DFT results

| formula | space group | system | functional | result |
|---|---|---|---|---|
| ZnCd₃S₃Te | Pm | - | HSE06 hybrid DFT | calculated E_g^dir 1.691 eV |
| GaIn₂Zr | I4/mmm | under an applied pressure of 0.5 GPa | DFT (PBEsol) | wavenumber of the lowest-lying optical phonon at the Brillouin zone centre (negative if imaginary) 89.14 1/cm |
| GaInNa₂Se₄ | I-4 | - | WC | volume 28 Å³/atom |
| GaYBAs₃ | C222₁ | - | r2SCAN meta-GGA | volume 22 Å³/atom |
| SnSi₅ | Imm2 | - | GFN1-xTB (tight binding) | Debye temperature (elastic) 418.9 K |
| AgPt₂Ta | P4/mmm | - | PET-OMat-S (machine-learned potential) | elastic constant C44 60.41 GPa; Poisson's ratio (Hill) 0.408 |
| MoPtTe4 | P-3m1 | - | r2SCAN+rVV10 | volume 26 Å³/atom |
| PtMnF₆ | R-3 | - | r2SCAN+rVV10 | magnetization M 0.0 μB per atom |
| Hg₃Cd₂STe₄ | Cm | - | mBJ | electron effective mass 0.07 m0 |
| InGaAlN3 | P3m1 | -1% biaxial strain in the (11-20) plane | DFT (PBEsol) | volume 12 Å³/atom |
| Mn₂STe | Pmn2₁ | under an applied pressure of 1.5 GPa | r2SCAN meta-GGA | magnetization M 2.5 μB per atom |
| Ni₃B | R-3c | - | SevenNet-l3i5 (machine-learned potential) | G_Hill 55.89 GPa; modulus of elasticity (Hill average) 152.9 GPa; elastic constant C11 256.1 GPa; elastic constant C12 156.6 GPa; elastic constant C13 160.1 GPa; elastic constant C33 266.6 GPa |